{"formula": "a-SiO2 (4.1 OH/nm²)", "case": "reaction O-H* + MoO2Cl2 → O-MoO2Cl* + HCl at a full inhibitor layer of trimethoxy(phenyl)silane (bound by SiPh(OMe)3 + H* → SiC8H11O2* + CH4O; 2.1 per nm²), less one molecule per cell,, 1.45 nm² supercell", "xc": "r2SCAN+rVV10", "remark": "one patch of a glass that a learned potential made; the reference layer relaxed to a lower form; the slab has a lower form", "reacting H-Cl distance at the transition state [Å]": 1.46, "reacting Mo-O distance at the transition state [Å]": 2.03, "reacting O-H distance at the transition state [Å]": 1.34, "reacting Mo-Cl distance at the transition state [Å]": 2.87}